formula  space group  system  method  remark  result
Langmuir–Hinshelwood step IrF* + H* → Ir* + HF* over Si-terminated IrSi(011) (b < a < c cell)  -  -  harmonic transition-state theory on rev-vdW-DF2  this method missed its lab check on barriers; the saddle is only one stage's, and another may be higher; DFT didn't follow the whole path  log10 of the forward rate constant in s⁻¹ (200 °C, per site at unit coverages) 5.5; log10 of the forward rate constant in s⁻¹ (300 °C, per site at unit coverages) 6.7; log10 of the forward rate constant in s⁻¹ (400 °C, per site at unit coverages) 7.6; log10 of the backward rate constant in s⁻¹ (300 °C, per site at unit coverages) 11.7
LaIn3  Pm-3m  r2SCAN structure  GGA-PBEsol  -  product ρλ of resistivity and mean free path (constant mean free path) 12.4 ×10⁻¹⁶ Ω m²